DFT results

HPbOBr (space group Pnma), (100) surface, 10.9 Å film; r²SCAN; surface energy: 0.36 J/m²
(100)-oriented SeTe2 surface (space group C2), 7.2 Å film; LDA+SOC (remark: doubtful: it includes the strain energy of another functional's geometry); surface energy: 0.30 J/m²
(100)-oriented CeCo2Si2 surface (space group I4/mmm), 3.9 Å film; PBE (remark: doubtful: it includes the strain energy of another functional's geometry); surface energy: 1.80 J/m²
(100)-oriented In2N5Sc3 surface (space group C2/m), 14.0 Å film; PET-OMAD-S (machine-learned potential); surface energy: 2.85 J/m²
(100)-oriented monoclinic GaInO3 surface (space group C2/m), 19.1 Å film; PBE (remark: doubtful: it includes the strain energy of another functional's geometry); surface energy: 0.35 J/m²
(100)-oriented O4TiZr surface (space group Pmma), 5.8 Å film; SevenNet-0 (machine-learned potential); surface energy: 0.65 J/m²
(010)-oriented GeNi2Si surface (space group P21/m), 10.1 Å film; LDA (VWN) (remark: doubtful: it includes the strain energy of another functional's geometry); surface energy: 2.03 J/m²
(100)-oriented perovskite GdO3Sc surface, 5.8 Å film; MACE-MPA-0 (machine-learned potential); surface energy: 1.21 J/m²
ZnO (space group F-43m), (110) surface, 4.9 Å film; PET-OMat-S+D3(BJ) (machine-learned potential); surface energy: 1.25 J/m²
V2MnCo (space group P4/mmm), (110) surface, 8.1 Å film; MACE-MPA-0 (machine-learned potential); surface energy: 2.28 J/m²
NiAs-type CrSb (space group P63/mmc), (10-10) surface, 6.7 Å film; AM05 (remark: doubtful: it includes the strain energy of another functional's geometry); surface energy: 1.23 J/m²
(100)-oriented HfO4Sn surface (space group Cmmm), 6.7 Å film; PBE; surface energy: 0.78 J/m²
(010)-oriented CdHgTe3Zn surface (space group Imm2), 9.0 Å film; PBE (remark: doubtful: it includes the strain energy of another functional's geometry); surface energy: 0.16 J/m²
(100)-oriented B2FeNi surface (space group Pmn21), 7.7 Å film; PBEsol (remark: doubtful); surface energy: 3.39 J/m²
corundum-type Ti2O3 (space group R-3c), (0001) surface, 9.3 Å film; SevenNet-l3i5 (machine-learned potential); surface energy: 1.27 J/m²
(010)-oriented GeSe2 surface (space group Fdd2), 21.6 Å film; PBEsol; surface energy: 0.28 J/m²
(010)-oriented AgBi2BrS3 surface (space group P21/m), 6.0 Å film; PBEsol; surface energy: 0.51 J/m²
cinnabar HgTe (space group P3121), (10-10) surface, 10.9 Å film; PBE; surface energy: 0.14 J/m²
(111)-oriented face-centered cubic Cu surface, 8.4 Å film; PW91 (remark: doubtful: it includes the strain energy of another functional's geometry); surface energy: 1.27 J/m²; vs expt.: Cu (Fm-3m): mean surface energy = 1.67 J/m²
(11-20)-oriented NiRu surface (space group R-3m), 9.1 Å film; CHGNet 0.3.0 (machine-learned potential); surface energy: 1.82 J/m²
LiVO2 (space group R-3m), (11-20) surface, 5.5 Å film; r²SCAN (remark: doubtful: it includes the strain energy of another functional's geometry); surface energy: 1.29 J/m²
(111)-oriented fluorite-type CoSi2 surface (space group Fm-3m), 15.5 Å film; PBE; surface energy: 1.42 J/m²
PdTe2 (space group P-3m1), (10-10) surface, 14.2 Å film; r²SCAN (remark: doubtful: it includes the strain energy of another functional's geometry); surface energy: 0.40 J/m²
AuCuFe2Bi2 (space group P-4m2), (001) surface, 15.2 Å film; SevenNet-l3i5 (machine-learned potential); surface energy: 0.48 J/m²